Within r²SCAN+rVV10, C9H14EuN3O10S3 (P-1) is found to have an electrons per atom (filled shells, N 2p) of 3.6, a band centre from the valence band top (filled shells, N 2p) of -3.56 eV, an electrons per atom (filled shells, H 1s) of 0.5, a band centre from the valence band top (filled shells, H 1s) of -5.96 eV, an electrons per atom (filled shells, Eu 5d) of 1.1 and a band centre from the valence band top (filled shells, Eu 5d) of -4.17 eV. C15 Rh2Pu was studied in DFT-r2SCAN, where its electrons per atom (filled shells, Pu 6d) equals 2.4, its band centre from the Fermi level (filled shells, Pu 6d) equals -2.84 eV, its electrons per atom (filled shells, Pu 5f) equals 5.3, its band centre from the Fermi level (filled shells, Pu 5f) equals -1.24 eV, its electrons per atom (filled shells, Rh 4d) equals 8.2 and its band centre from the Fermi level (filled shells, Rh 4d) equals -2.65 eV. Within DFT-r2SCAN, Rh6MnTi (P4/mmm) is found to have an electrons per atom (filled shells, Ti 3d) of 2.7, a band centre from the Fermi level (filled shells, Ti 3d) of -2.44 eV, an electrons per atom (filled shells, Mn 3d) of 5.5, a band centre from the Fermi level (filled shells, Mn 3d) of -2.84 eV, an electrons per atom (filled shells, Rh 4d) of 8.3 and a band centre from the Fermi level (filled shells, Rh 4d) of -2.82 eV. Within DFT-r2SCAN, SnPtPdBa (R3m) is found to have an electrons per atom (filled shells, Ba 5p) of 6.0, a band centre from the Fermi level (filled shells, Ba 5p) of -13.77 eV, an electrons per atom (filled shells, Pd 4d) of 9.5, a band centre from the Fermi level (filled shells, Pd 4d) of -2.96 eV, an electrons per atom (filled shells, Pt 5d) of 9.2 and a band centre from the Fermi level (filled shells, Pt 5d) of -3.10 eV. C18H14ClNO2 (P21) was studied in r²SCAN+rVV10, where its electrons per atom (filled shells, C 2p) equals 2.7, its band centre from the valence band top (filled shells, C 2p) equals -4.70 eV, its electrons per atom (filled shells, H 1s) equals 0.7, its band centre from the valence band top (filled shells, H 1s) equals -5.57 eV, its electrons per atom (filled shells, O 2p) equals 4.4 and its band centre from the valence band top (filled shells, O 2p) equals -3.79 eV. Within DFT-r2SCAN, Sn2Pd2Eu3 (Pbcm) is found to have an electrons per atom (filled shells, Eu 5d) of 1.5, a band centre from the Fermi level (filled shells, Eu 5d) of -2.45 eV, an electrons per atom (filled shells, Eu 4f) of 6.8, a band centre from the Fermi level (filled shells, Eu 4f) of -0.36 eV, an electrons per atom (filled shells, Pd 4d) of 9.3 and a band centre from the Fermi level (filled shells, Pd 4d) of -3.16 eV. Within DFT-r2SCAN, VRh3 (Pm-3m) is found to have an electrons per atom (filled shells, V 3d) of 3.7, a band centre from the Fermi level (filled shells, V 3d) of -2.46 eV, an electrons per atom (filled shells, Rh 4d) of 8.2 and a band centre from the Fermi level (filled shells, Rh 4d) of -3.23 eV. Within DFT-r2SCAN, LaFeSn (P4/nmm) is found to have an electrons per atom (filled shells, La 5d) of 2.3, a band centre from the Fermi level (filled shells, La 5d) of -1.93 eV, an electrons per atom (filled shells, La 4f) of 0.1, a band centre from the Fermi level (filled shells, La 4f) of -1.59 eV, an electrons per atom (filled shells, Fe 3d) of 6.7 and a band centre from the Fermi level (filled shells, Fe 3d) of -2.59 eV. Within r²SCAN+rVV10, C15H12F2N4O (P-1) is found to have an electrons per atom (filled shells, N 2p) of 3.4, a band centre from the valence band top (filled shells, N 2p) of -5.31 eV, an electrons per atom (filled shells, F 2p) of 5.3 and a band centre from the valence band top (filled shells, F 2p) of -6.30 eV. Within DFT-r2SCAN, Pt3BaGe2 (C2/m) is found to have an electrons per atom (filled shells, Ba 5p) of 5.9, a band centre from the Fermi level (filled shells, Ba 5p) of -13.07 eV, an electrons per atom (filled shells, Pt 5d) of 9.1, a band centre from the Fermi level (filled shells, Pt 5d) of -3.41 eV, an electrons per atom (filled shells, Ge 4s) of 1.6 and a band centre from the Fermi level (filled shells, Ge 4s) of -8.95 eV. Within DFT-r2SCAN, In3W2Ti4C3 (C2/c) is found to have an electrons per atom (filled shells, Ti 3d) of 2.9, a band centre from the Fermi level (filled shells, Ti 3d) of -2.63 eV, an electrons per atom (filled shells, W 5d) of 4.9, a band centre from the Fermi level (filled shells, W 5d) of -3.52 eV, an electrons per atom (filled shells, In 5s) of 1.1 and a band centre from the Fermi level (filled shells, In 5s) of -6.09 eV. Within DFT-r2SCAN, Ti2Y (Cmcm) is found to have an electrons per atom (filled shells, Y 4d) of 2.2, a band centre from the Fermi level (filled shells, Y 4d) of -1.26 eV, an electrons per atom (filled shells, Ti 3d) of 2.9 and a band centre from the Fermi level (filled shells, Ti 3d) of -0.99 eV. CuCoLa2Ge4 (Amm2) was studied in DFT-r2SCAN, where its electrons per atom (filled shells, Cu 3d) equals 9.7, its band centre from the Fermi level (filled shells, Cu 3d) equals -3.63 eV, its electrons per atom (filled shells, Ge 4s) equals 1.4, its band centre from the Fermi level (filled shells, Ge 4s) equals -8.72 eV, its electrons per atom (filled shells, Ge 4p) equals 2.8 and its band centre from the Fermi level (filled shells, Ge 4p) equals -3.00 eV. Within DFT-r2SCAN, Pd3In2Sb (Cmcm) is found to have an electrons per atom (filled shells, Pd 4d) of 9.3, a band centre from the Fermi level (filled shells, Pd 4d) of -3.35 eV, an electrons per atom (filled shells, In 5s) of 1.3, a band centre from the Fermi level (filled shells, In 5s) of -5.45 eV, an electrons per atom (filled shells, In 5p) of 1.8 and a band centre from the Fermi level (filled shells, In 5p) of -3.15 eV. Pd2Y2Ge3 (Cmcm) was studied in DFT-r2SCAN, where its electrons per atom (filled shells, Ge 4p) equals 2.9 and its band centre from the Fermi level (filled shells, Ge 4p) equals -3.36 eV. InPdTi2 (P4/mmm) was studied in DFT-r2SCAN, where its electrons per atom (filled shells, In 5p) equals 2.5 and its band centre from the Fermi level (filled shells, In 5p) equals -3.29 eV. Cr2GdNaO8 (I-4m2) was studied in DFT-r2SCAN, where its electrons per atom (filled shells, Gd 5d) equals 1.1, its band centre from the valence band top (filled shells, Gd 5d) equals -2.75 eV, its electrons per atom (filled shells, Gd 4f) equals 7.1, its band centre from the valence band top (filled shells, Gd 4f) equals -2.21 eV, its electrons per atom (filled shells, Cr 3d) equals 3.9 and its band centre from the valence band top (filled shells, Cr 3d) equals -3.65 eV. Ga2IrNiLa (P4/nmm) was studied in DFT-r2SCAN, where its electrons per atom (filled shells, La 5d) equals 2.1, its band centre from the Fermi level (filled shells, La 5d) equals -2.82 eV, its electrons per atom (filled shells, La 4f) equals 0.2, its band centre from the Fermi level (filled shells, La 4f) equals -1.84 eV, its electrons per atom (filled shells, Ni 3d) equals 8.9 and its band centre from the Fermi level (filled shells, Ni 3d) equals -1.77 eV. Within r²SCAN+rVV10, BiCuSrAs (P4/nmm) is found to have an electrons per atom (filled shells, As 4s) of 1.8, a band centre from the Fermi level (filled shells, As 4s) of -10.92 eV, an electrons per atom (filled shells, As 4p) of 4.4 and a band centre from the Fermi level (filled shells, As 4p) of -2.77 eV. Al10Au5Gd2Si2 (I4/mmm) was studied in DFT-r2SCAN, where its electrons per atom (filled shells, Gd 5d) equals 2.2, its band centre from the Fermi level (filled shells, Gd 5d) equals -2.78 eV, its electrons per atom (filled shells, Gd 4f) equals 7.1, its band centre from the Fermi level (filled shells, Gd 4f) equals -5.86 eV, its electrons per atom (filled shells, Au 5d) equals 9.5 and its band centre from the Fermi level (filled shells, Au 5d) equals -6.37 eV. Within r²SCAN+rVV10, C12H12CdO6 (C2221) is found to have an electrons per atom (filled shells, O 2p) of 4.9 and a band centre from the valence band top (filled shells, O 2p) of -3.74 eV. Within DFT-r2SCAN, YEr2Li3Se6 (C2/m) is found to have an electrons per atom (filled shells, Er 5d) of 1.8, an electrons per atom (filled shells, Y 4d) of 1.8, an electrons per atom (filled shells, Se 4p) of 4.9 and a band centre from the valence band top (filled shells, Se 4p) of -1.90 eV. Within DFT-r2SCAN, LaYGa6 (P4/mmm) is found to have an electrons per atom (filled shells, La 5d) of 2.6, a band centre from the Fermi level (filled shells, La 5d) of -2.50 eV, an electrons per atom (filled shells, La 4f) of 0.2, a band centre from the Fermi level (filled shells, La 4f) of -1.35 eV, an electrons per atom (filled shells, Y 4d) of 2.4 and a band centre from the Fermi level (filled shells, Y 4d) of -2.48 eV. GaNiLu (Pnma) was studied in DFT-r2SCAN, where its electrons per atom (filled shells, Lu 5d) equals 2.2, its band centre from the Fermi level (filled shells, Lu 5d) equals -2.68 eV, its electrons per atom (filled shells, Lu 4f) equals 14, its band centre from the Fermi level (filled shells, Lu 4f) equals -4.71 eV, its electrons per atom (filled shells, Ni 3d) equals 8.8 and its band centre from the Fermi level (filled shells, Ni 3d) equals -1.92 eV.